Calculated properties

PBE0-D3(BJ)/SMD//B3LYP-D4 gives Zr–O bond cleavage in Zr(OH)F2-OZr(OH)3 (a cluster model of ZrO2) by OH⁻ in aqueous solution (3 additional explicit water molecules, 1 M etchant, hydrolysis) (remark: this method missed its lab check; the metal has fewer neighbors than in many solids, so may react far more easily than its film; the metal may hold too few waters; ωB97M-V's barriers on metals are below measured ones; forms with a further bridge, which can be much lower, were left out) an effective activation Gibbs energy at 25 °C (maximum rise above the lowest preceding minimum, reactants included) of 52.7 kJ mol⁻¹ and a log10 of the Eyring rate constant per bond (s⁻¹) at 25 °C and 1 M etchant of 3.6. transition-state theory on r²SCAN+rVV10 gives the reaction Zn-O + H2S → Zn-SH + H-O of one molecule with one Zn-O bond in InGaZnO4 (amorphous) (at one 1.97 Å bond picked for a low transition state and for a low product, with the attacked Zn bonded to 4 O, and the leaving O to 2 Zn and 2 In at angles of 84°, 113° and 166° to the bond) (remark: not checked against measurements; a learned potential made the glass; other bonds change too; includes the molecule's move from another atom, where it may react more easily; the attacked bond doesn't fully break; no tunnelling or back reaction) a log₁₀ A (pre-exponential factor A in s⁻¹, with zero-point correction, 25 °C) of 14.0, a log₁₀ A (pre-exponential factor A in s⁻¹, with zero-point correction, 400 °C) of 13.3 and a log₁₀ A (pre-exponential factor A in s⁻¹, with zero-point correction, 900 °C) of 13.1. r²SCAN gives an O atom (bonded to 3 In; 3.70 Å from the defect) at interstitial H (charge -1; as H on metal; nearest metals In at 1.9 Å, In at 2.1 Å, Ga at 2.3 Å, Ga at 2.6 Å and In at 2.8 Å) in a-InGaZnO (In:Ga:Zn = 10:1:1) (remark: not checked against measurements; a learned potential made the glass; usually not the lowest form at this charge; without the cell's charged background, about 0.2 eV higher per unit of positive charge; with the core hole its sign may differ) a ΔEB(O 1s, initial state) with respect to the pristine-film O average of -0.01 eV and an initial-state oxygen 1s core-electron binding energy minus that of the same atom without the defect of -0.03 eV. ωB97M-V/SMD//B3LYP-D4 gives the aqueous-phase reaction SiH3-SiH3 + NH2O⁻ (Si–Si cleavage, Si cluster model) (3 additional explicit water molecules, 1 M etchant, associative mechanism) (remark: this method missed its lab check) an effective activation Gibbs energy at 25 °C (maximum rise above the lowest preceding minimum, reactants included) of 38.7 kJ mol⁻¹, a log10 of the Eyring rate constant per bond (s⁻¹) at 25 °C and 1 M etchant of 6.0 and a log10 of the dilute-limit bimolecular TST rate constant per bond in M⁻¹ s⁻¹ at 25 °C of 6.0. r²SCAN predicts that a Zn atom (bonded to 4 O; 2.63 Å from the defect) at an O vacancy (charge 0; the missing O was bonded to 2 In and 1 Zn; nearest metals In at 2.0 Å, Zn at 2.3 Å, In at 2.6 Å, Zn at 2.6 Å and In at 3.0 Å) in a-InGaZnO (In:Ga:Zn = 2:1:3) (remark: such values missed their lab check; a learned potential made the glass; it may ionize in a larger cell) has a ⁶⁷Zn quadrupole coupling C_Q (eQV_zz/h) of 16.9 MHz and a quadrupole asymmetry parameter η of 0.08. PBE0-D3(BJ)//ωB97X-D3(BJ) predicts that the gas-phase protolysis ScCp2Cl + HCOOH → Sc(HCOO)Cp2 + HCl (remark: the same calculation in ωB97M-V missed its lab check on transition metals' reaction enthalpies) has a ΔrH(298 K) of -22.6 kJ mol⁻¹. r²SCAN predicts that Rh on Ga's site in zinc-blende GaP (F-43m) (charge +2, atom: Ga with 4 P at 2.35 to 2.42 Å, 3.8 Å from the defect) has a ground-state Bader charge of Ga of 0.78 e and a shift in the QTAIM atomic charge of Ga from its value in the defect-free crystal of -0.02 e. LDA gives polar orthorhombic (Pca21) Hf0.5Zr0.5O2 with Sr on 3.12% of the cation sites and compensating vacancies on 1.56% of the O sites ((111) film at +1% biaxial strain, one quasi-random Zr16Hf15SrO63 cell, uniform polarization reversal with oxygen crossing the cation planes, through Pbcm) (remark: the same calculation in r2SCAN+rVV10 missed its lab check; real films switch at far lower fields) an intrinsic coercive field from the maximum slope of the switching path, forward of 20.0 MV/cm and an Ec,int from the path's maximum slope, backward direction of 17.7 MV/cm. r²SCAN+rVV10 gives the reaction WF5* → WF4* + F* (further dissociation; following WF6 → WF5* + F*; the grafted W is bonded to three Rh of the surface) on Rh(111) clean surface (0.99 nm² surface cell) (remark: r2SCAN+rVV10's magnetism here may be an artefact) a d(W–F) at the TS (bond cleaved) of 2.63 Å and a lower-bound estimate of the transition structure's imaginary frequency of 112 cm^-1. r²SCAN+rVV10 gives one N2 molecule in CaMgSi2O6 (amorphous) (at one cell's bottleneck, in a ring of 2 Ca, 1 Mg, 3 Si and 6 O atoms, centred 1.46 Å from the nearest atom of the undisturbed glass, closest contact N to O 2.38 Å) (remark: a learned potential made the glass; bonds of the glass change; a lower path may be missing) a jump length across the barrier of 4.4 Å, a largest net atomic displacement in the glass network on barrier crossing of 1.1 Å, an activation energy for that single hop out of the shallower well (coarser computational settings) of 0.38 eV and a hopping barrier for that one jump from its deeper minimum, using coarser settings of 1.99 eV. DD-r²SCAN predicts that zirconium replacing yttrium next to germanium replacing yttrium (Zr_Y–Ge_Y) in bixbyite yttrium oxide (lowest-energy structure taken separately for each charge) (remark: not checked against measurements) has an Ω_rel for q = -2 with EF at the valence-band maximum of 4.9 Å³, an Ω_rel for q = -2 with EF at the conduction-band minimum of -4.5 Å³, a minimum dE_f/dε over defect orientations for biaxial tensile strain in the (001) plane, q = -2, EF at the VBM of -114 meV/%, a max. slope of formation energy vs. (001) biaxial tensile strain across orientational variants of the defect, q = -2, EF = VBM of 0 meV/%, a dE_f/dε for uniaxial stress ∥ [110] (ε > 0 in tension, q = -2, EF = E_VBM, min. over orientations) of -56 meV/% and a max ∂E_form/∂ε for [110] uniaxial stress, tension positive, maximum taken over orientations, charge state q = -2, εF = VBM of 56 meV/%. optB88-vdW//rev-vdW-DF2 gives SiH2I2 adsorbed on Ni-terminated δ-Ni2Si(100) (axes b < a < c) precovered with 22.9 Ni per nm² (1.05 nm² cell) (remark: the same calculation in rev-vdW-DF2 missed its lab check on clean surfaces; it may split as it lands; an adsorbate has partly split; an adsorbed state may be short-lived; it binds differently on the clean surface) a ΔΔE_ads vs. clean surface (positive = weaker binding) of 0.91 eV. HSE06+D3(BJ) predicts that an O vacancy near the interface of amorphous HfO2 on monolayer WSe2 (z = 3.2 Å into a-HfO2 (z = 0 at interface 1), bonding neighbors: 3 Hf) (remark: one site in one model; the defect moves or rebonds away from this site; this method missed its lab check) has a 177Hf isotropic hyperfine interaction at the main spin-bearing atom, charge state +1 of 413.0 MHz. r²SCAN gives zirconium diffusion via vacancies in dititanium nitride (P42/mnm, no. 136) (Ti-site substitutional–vacancy pair, vacancy also on the Ti site) a magnetic moment of the zirconium atom in the minimum-energy configuration of 0 Bohr magnetons, a ground-state relaxation volume of 3.1 Å³ and a closest Zr-N contact in the lowest-energy structure of 2.15 Å. r²SCAN on HSE06 geometries gives gallium replacing aluminum next to carbon replacing nitrogen (Ga_Al–C_N) in aluminum nitride (charge 0, spin 1/2, about C1 symmetry, nucleus: Al with 3 N at 1.87 to 1.92 Å and 1 C at 1.95 Å, 1.95 Å from the atom with the most spin) a ²⁷Al nuclear quadrupole coupling constant (NQCC) of 4.08 MHz and a spin density integrated over the atom's Voronoi cell of 0.024 electrons. LAK on r²SCAN geometries gives an O atom (bonded to 1 Ga and 3 Zn; 3.34 Å from the defect) at an O vacancy (charge 0; the missing O was bonded to 4 Zn; nearest metals Zn at 1.6 Å, Zn at 1.8 Å, Zn at 1.8 Å, Zn at 2.9 Å and Zn at 3.1 Å) in a-InGaZnO (In:Ga:Zn = 1:3:6) (remark: such values missed their lab check; a learned potential made the glass) a ¹⁷O QCC (C_Q) of 2.12 MHz. r²SCAN predicts that GaAs:Y (F-43m, N_Y = 3.4×10²⁰ cm⁻³, 1.56% of Ga sites) (neutral dopants on a regular lattice, r2SCAN cell of the dopant-free crystal, SOC off) (remark: not checked against measurements) has a dopant scattering strength for electrons 0.43 eV from the band edge at scattering vector 0.96 Å⁻¹, as rms matrix element times cell volume of 53 eV Å³. HSE06 ΔSCF on r²SCAN+rVV10 geometries predicts that a C atom (in C6H23HfN6Ti; bonded to 3 H and N; one of 6 alike) of the adsorbed product of the step Hf-N-H* + Ti(NMe2)4 → Hf-N-Ti(NMe2)3* + HNMe2 (earlier: HfCl4 binds at N-H and loses Cl as HCl, then NH3 replaces the grafted group's Cl with NH2, releasing HCl (three times)) on β-Si3N4(0001) surface with 6.0 NH2 and 6.0 NH groups per nm² (surface concentration Γ = 0.67 nm⁻²) (remark: not checked against measurements; the product may have lower forms) has a core-level C 1s binding-energy shift relative to C bonded to 3 H and N in gaseous Ti(NMe2)4, a mean over 8 such atoms of -1.86 eV. HISS gives a regular Ge-Ge bond with added NH near the interface of nitrided GeO2 on Ge(001) (1.1 Å deep in Ge, measured from interface 2) (remark: one site in one model; its rebonding leaves an atom further out short of a bond; a lower structure may be missing; a nearby site is lower; a lower state of another sort isn't counted; not checked against measurements) a binding energy (positive if bound) relative to a free NH radical, charge +1 before and after of 3.66 eV. r²SCAN predicts that Bi on the Al site in TiAl3 (titanium trialuminide) (No. 139) (the lowest of the inequivalent sites) (remark: not checked against measurements) has a defect formation energy of dissolved Bi, chemical potentials fixed by bulk Bi and bulk Al of 1.42 eV. r²SCAN+rVV10 gives the band of the antisymmetric Hf-O stretch of O bonded to three Hf and W (mixed with the Hf-F stretch of F bonded to Hf and W; one mode per cell) at the reacting site after the step O-H* + WF6 → O-WF5* + HF on hydroxylated (-111)-oriented monoclinic HfO2 surface with 2.3 × 10¹⁴ terminal and 2.3 × 10¹⁴ bridging OH per cm² (cell area 1.3 nm²) (remark: such values missed their lab check in r2SCAN+rVV10; other bonds also changed, which the equation doesn't show; the product may have lower forms) a harmonic wavenumber of 571 cm^-1 and a harmonic frequency with H replaced by D of 571 cm^-1. r²SCAN+rVV10 gives an Al atom (in C4H10AlO; bonded to O and C, and to 3 Cu of the surface) of the adsorbed product of the step AlMe2(OiPr) → AlMe(OiPr)* + Me* on clean Cu(111) surface (surface concentration Γ = 1.14 nm⁻²) (remark: the product may have lower forms) a bond distance R(Al–O) of 1.77 Å, a bond distance R(Al–C) of 1.95 Å, a shortest Al–Cu_surf bond distance of 2.43 Å, a maximum bond length r_max(Al–Cu_surf) of 2.92 Å and a z − z(top heavy atom of the adsorbate-free surface) of 2.0 Å. G0W0@ωB97X-D3(BJ)//ωB97X-D3(BJ) gives gaseous ZrCl3(OiPr) (name: trichloro(isopropoxo)zirconium) (remark: not checked against measurements) a vertical ionization energy from occupied level 13 (counted from the HOMO, degenerate levels as one) of 17.1 eV, a vertical ionization energy from occupied level 14 (counted from the HOMO, degenerate levels as one) of 20.0 eV, a vertical ionization energy from occupied level 15 (counted from the HOMO, degenerate levels as one) of 23.1 eV, a vertical ionization energy from occupied level 16 (counted from the HOMO, degenerate levels as one) of 24.3 eV, a vertical ionization energy from occupied level 17 (counted from the HOMO, degenerate levels as one) of 25.0 eV and a vertical ionization energy from occupied level 18 (counted from the HOMO, degenerate levels as one) of 30.8 eV. LAK on r²SCAN geometries gives an O atom (bonded to 2 In and 1 Ga; 2.89 Å from the defect) at interstitial H (charge -1; as a hydroxyl; nearest metals In at 2.7 Å, In at 2.9 Å, Ga at 3.1 Å, Ga at 3.2 Å and In at 3.2 Å) in amorphous In-Ga-Zn oxide (In:Ga:Zn = 1:2:1) (remark: such values missed their lab check; a learned potential made the glass; metals trap two of the electrons, and in HSE06 such forms are almost never as stable as charge +1; includes a lasting rearrangement of the glass) a ¹⁷O QCC (C_Q) of 5.09 MHz. r²SCAN gives N on O's site in MgO (Fm-3m) (charge +4, Cs symmetry) a mean separation of the defect's nitrogen atom from 2 neighbouring oxygen atoms of 1.393 Å and a total spin moment m_spin of 1 Bohr magnetons. HSE predicts that B on Si's site next to Mg on Si's site in 4H-SiC (P63mc) (4H polytype, charge 0, spin 3/2, on the quasi-cubic site of Si and the quasi-cubic site of Si, about C1 symmetry, nucleus: C with 3 Si at 1.85 to 1.87 Å and 1 Mg at 2.12 Å, 3.52 Å from the atom with the most spin, mean of 2 alike) (remark: the ground state is unsure) has an isotropic ¹³C hyperfine coupling constant of 13.6 MHz, a ¹³C anisotropic hyperfine parameter b (A∥ = a + 2b) of 14.2 MHz, a spin density integrated over the atom's Voronoi cell of 0.459 electrons, a s-orbital spin population in the atom's PAW sphere of 0.014 electrons and a l = 1 component of the spin population in the atom's PAW sphere of 0.251 electrons. harmonic transition-state theory on rev-vdW-DF2 gives the reaction Si2H6* + Cl* → SiH3SiH2* + HCl* on Ni/Si-terminated NiSi(010) (axes b < a < c) (remark: this method missed its lab check on barriers; an adsorbate has partly split; the barrier may be far too high, as the path may not begin at the reactant's lowest pose) a log10 of the forward rate constant in s⁻¹ at 200 °C, per site at unit coverages of 0.4, a log10 of the forward rate constant in s⁻¹ at 300 °C, per site at unit coverages of 2.6 and a log10 of the forward rate constant in s⁻¹ at 400 °C, per site at unit coverages of 4.2. G0W0@ωB97X-D3(BJ)//ωB97X-D3(BJ) gives gaseous In(vinyl)2 (name: divinylindium) (remark: not checked against measurements) a vertical ionization energy from occupied level 1 (counted from the HOMO, degenerate levels as one) of 7.2 eV, a vertical ionization energy from occupied level 2 (counted from the HOMO, degenerate levels as one) of 9.2 eV, a vertical ionization energy from occupied level 3 (counted from the HOMO, degenerate levels as one) of 9.7 eV, a vertical ionization energy from occupied level 4 (counted from the HOMO, degenerate levels as one) of 10.1 eV, a vertical ionization energy from occupied level 5 (counted from the HOMO, degenerate levels as one) of 11.8 eV and a vertical ionization energy from occupied level 6 (counted from the HOMO, degenerate levels as one) of 12.4 eV. harmonic transition-state theory on rev-vdW-DF2 predicts that the reaction MoBr4* → MoBr3* + Br* on Si-terminated Mo3Si(110) precovered with 3.7 N(CH3)2 per nm² (surface cell area 1.35 nm²) (remark: this method missed its lab check on clean surfaces' barriers; the layer rearranges into a higher form than its reference, and a lower one may exist; the search may have missed a lower arrangement of the layer; may be too fast, as any rise to the separated fragments isn't counted) has a log10 of the forward rate coefficient in s⁻¹ at 200 °C of 9.8, a log10 of the forward rate coefficient in s⁻¹ at 300 °C of 10.2 and a log10 of the forward rate coefficient in s⁻¹ at 400 °C of 10.5. LDA gives ML TaOF2 (structure type: NbOI2) (relaxed from a polar start) (remark: not checked against measurements; it has no polar well) a periodicity along the metal-oxygen chain axis of 3.816 Å and a cell length along the halogen-bridged axis of 5.810 Å. HSE06-D3(BJ)//r²SCAN+rVV10 gives the etch step (*Si)(*SiH)SiBr2 + Br2(g) → (*Si)SiBr3 + *SiHBr (Br2 breaking the Si-Si chain bond; once the site has reacted with 1 HBr) on slab of Si(110) whose top-layer atoms are each capped with one H (1.25 nm² surface cell) (remark: its k-points omit Γ, so the gap may be too wide) a calculated energy gap Eg of the thin slab with its surface states prior to the reaction of 2.43 eV, a vacuum-referenced highest occupied eigenvalue of the slab prior to the step of -5.83 eV and a lowest unoccupied level of the slab relative to the vacuum level before reaction of -3.40 eV. DD-PBE0 on HSE06 geometries gives hafnium replacing silicon next to aluminum replacing silicon (Hf_Si–Al_Si) in quartz (silica) (P3221, no. 154) (charge 0, spin 1/2, about C1 symmetry, nucleus: O with 2 Si at 1.61 to 1.62 Å, 4.75 Å from the atom with the most spin) (remark: HSE06, which gave the structure, may spread the hole too far) an a_iso(¹⁷O) of -0.60 MHz, an anisotropic ¹⁷O hyperfine coupling constant b (A∥ = a + 2b) of -2.34 MHz, a quadrupolar coupling constant χ of oxygen-17 of -5.32 MHz and a spin density integrated over the atom's Voronoi cell of 0.011 electrons.